DFT results

When MgBiO₃ (space group R3̄) (ε_biax = -2% in the (101̄0) plane) is calculated with DFT-HSE06, the lowest zone-centre optic mode frequency (negative when imaginary) is 99.71 cm-1. When ZrWSeTe3 (space group P3m1) is calculated with rVV10, the lowest zone-centre optic mode frequency (negative when imaginary) is 18.86 cm-1. We ran DFT-r2SCAN on HgHfF₆ (space group R3̄) (remark: doubtful: it relaxed to a cell whose proportions differ from the given one's by over 8%) and found that its lowest zone-centre optic mode frequency (negative when imaginary) is 77.68 cm-1, its average high-frequency dielectric constant is 2.401, its direction-averaged n(0) is 1.550 and its refractive index difference n_e − n_o is 0.041. We ran MACE-MPA-0 (machine-learned potential) on RbCrF6 (space group R-3) (-3.6% biaxial strain in the (0001) plane, other dimensions held) and found that its lowest zone-centre optic mode frequency (negative when imaginary) is 41.28 cm-1. When BaSnZnSb₂ (space group Cmc2₁) (at 2 gigapascals) is calculated with PET-OMAD-S (machine-learned potential), the lowest zone-centre optic mode frequency (negative when imaginary) is 45.17 cm-1. We ran DFT-PBEsol on K₃ZnF₆ (space group P1̄) (ε_biax = +3% in the (001) plane) and found that its lowest zone-centre optic mode frequency (negative when imaginary) is 30.82 cm-1. When Nb₅Cr (space group Cmmm) is calculated with SevenNet-l3i5 (machine-learned potential), the lowest zone-centre optic mode frequency (negative when imaginary) is 102.8 cm-1. We ran PET-MAD-S 1.6 (machine-learned potential) on Ta2ZnAl (space group Amm2) (+2% biaxial strain in the (001) plane) and found that its lowest zone-centre optic mode frequency (negative when imaginary) is 78.91 cm-1.